crystal	system	functional	remark	quadrupole coupling eQVzz/h of ¹⁴N [MHz]	net spin on the atom (in its Voronoi cell) [electrons]
hexagonal BN	nitrogen-nitrogen pair (N_B–N_B), at the measured lattice, charge -1, spin 1/2, about C1 symmetry, nucleus: N with 2 N at 1.42 Å, part of the defect and with the most spin	r2SCAN on HSE06 geometries	a lower, rearranged state exists	5.03	0.546
w-AlN	magnesium-vacancy pair (Mg_Al–V_N), charge -1, spin 1/2, about Cs symmetry, nucleus: N with 3 Al at 1.85 Å and 1 Mg at 2.07 Å, 4.87 Å from the atom with the most spin	r2SCAN on HSE06 geometries	-	-0.44	0.007